Computed values

According to SCAN+rVV10, tetragonal MgZnSi2P4 [I-4, No. 82] has a formation energy of -0.43 eV per atom.